aqueous [Ge(C2O4)2(H2O)2], octahedral, singlet, ligand bound by 4 carboxyl O; ligand, in any protonation state: oxalate by B3LYP-D4/C-PCM with 12 explicit outer waters → mean Ge–O_carboxyl distance 1.908 Å, average germanium–water bond length 1.891 Å, number of H-bonds donated to outer-shell waters 4, count of accepted hydrogen bonds from outer-sphere water 5